First-principles data

crystal; symmetry; theory; ΔE_ads(COOH) at the HSE06 level [eV]; HSE06 adsorption energy difference (COOH minus HCOO) [eV]; ΔE_ads(HCOO) at the HSE06 level [eV]
ThAuAl2(131) surface; #63; the study of adsorption in HSE06 (starting from r²SCAN's structures); -1.96; 1.108; -3.07